DFT results

Q: What does r2SCAN give for β-Ta2H [C222]?
A: The bulk modulus K is 214 GPa.

Q: What does r2SCAN+rVV10 give for B2AsP [I-42d]?
A: The highest principal lattice thermal conductivity (LTC) at 300 K from an r2SCAN phonon BTE calculation is 268.94 W m-1 K-1.

Q: What does r2SCAN give for the (10-1) face of indium digermanate (In2Ge2O7) [C2/m]?
A: The E_surf is 1.16 J/m^2.

Q: What does r2SCAN+rVV10 give for Cu3Ga3Te4Se2 [C2]?
A: The formation enthalpy is -0.38 eV/atom.

Q: What does r2SCANh give for Ag2MgSiS4 [Pc]?
A: The computed electronic band gap is 3.14 eV.

Q: What does r2SCAN+rVV10 give for Mo3Te3Br [R-3]?
A: The net magnetization is 0.00 Bohr magnetons per atom.

Q: What does G₀W₀@r2SCAN give for lithium chloride (LiCl) [P63mc]?
A: The fast impact-ionisation onset E_onset (electrons, G0W0) is 13.07 eV, the computed G0W0 quasiparticle gap used in the ionisation rate calculation is 9.37 eV, the fast impact ionisation onset E_onset for holes (G₀W₀) is 13.0 eV and the electron lifetime τ(Ec + 15 eV) from G_0W_0 is 2.45 fs.
In the lab, LiCl (phase not stated) shows a band gap of 9.4 eV (minimum gap).

Task: estimate the HSE06 result for stannite Ag2CdGeSe4.
Answer: net magnetization 0.00 Bohr magnetons per atom

Q: What does Boltzmann equation in r2SCAN+U, with O's mass set to 160 give for SrV2O5 [Pmmn] (temperature: 300, grain: 50, mass of: O, mass: 160.0)?
A: The r2SCAN+U BTE mode-averaged phonon linewidth normalized by frequency at 300 K with mass substitution on one element is 1.84 %, the coherence fraction κC/κL at 300 K (r2SCAN+U, BTE, one element's mass changed) is 4.57 %, the τ_4ph⁻¹/τ_tot⁻¹ of heat-carrying modes (300 K, BTE, r²SCAN+U, modified mass for one element) is 7.5 % and the κ-weighted median phonon MFP at 300 K with mass substitution on one element (Boltzmann transport, r2SCAN with Hubbard U) is 19.0 nm.

Task: estimate the r2SCAN+rVV10 result for PrNd6Se8 [Fm-3m].
Answer: average volume per atom 27.9 Å³/atom

Q: What does r2SCAN give for MgAlON [Pca21]?
A: The r2SCAN phonon thermal conductivity κph in the direction of best heat conduction at 300 K is 77.03 W m-1 K-1.

Q: What does HSE06 give for La3Sc5O12 [Ia-3d]?
A: The computed electronic band gap is 5.23 eV.

Task: estimate the HSE06+D3 result for anosovite-type tritantalum pentanitride.
Answer: net magnetization 0.00 Bohr magnetons per atom

Q: What does r2SCANh give for La4Ga6O15 [Ima2]?
A: The formation enthalpy is -2.81 eV/atom.

Q: What does r2SCAN, from the optical spectrum give for TiOF [P4/mmm]?
A: The intraband plasma frequency is 5.20 eV.

Q: What does r2SCAN+U give for Tl2Mn3F8 [C2/m] (remark: the magnetic order is undecided)?
A: The max. atomic moment is 4.25 μ_B, the saturation magnetic polarisation Js is 0.76 T and the energy by which FM order is favored over the best competing order is 0.0 meV per magnetic atom.

Q: What does r2SCAN give for the (100) face of Pd4Te [Fdd2]?
A: The WF is 4.76 eV.

Q: What does HSE06 give for Cd3BeTe4 [I-42m]?
A: The computed electronic band gap is 2.07 eV.

Task: estimate the phonons at Γ and the response to a field (r2SCAN+rVV10) result for InGeTe3 [R-3] (temperature: 900, bands: hse06, carriers: electrons, doping: 19).
Answer: low-frequency dielectric constant used as input to AMSET 17.9 and effective polar optical phonon energy 16 meV

Q: What does HSE06 with independent particles give for ditin trioxide (Sn2O3) [R-3] (wavelength: 589)?
A: The α at 589 nm based on the HSE06 electronic structure is 0 per μm, the ion-clamped IPA dielectric constant computed on HSE06 bands is 3.61 and the Abbe number νd calculated with HSE06 bands is 16.8.

Q: What does r2SCAN give for Co3Al3Si4 [Im-3m]?
A: The bulk modulus K is 160 GPa.

Q: What does r2SCAN give for the (210) face of Gd3AlO [P4/mbm]?
A: The WF is 3.23 eV.

Task: estimate the G₀W₀@r2SCAN result for LuNiAl2 [Cmcm].
Answer: G0W0 quasiparticle lifetime of electrons 2 eV above the Fermi level 8.6 fs, electron IMFP at 2 eV (G0W0) 3.18 nm, electron IMFP at 5 eV (G0W0) 0.9 nm, G0W0 hole lifetime at 2 eV 7.8 fs and hot-hole inelastic mean free path λh at 2 eV from one-shot GW 1.0 nm

Q: What does a fit to the RPA's screening (on r2SCAN's bands) give for InAl2F9 [P-3c1]?
A: The range-separation parameter is 1.46 Å⁻¹.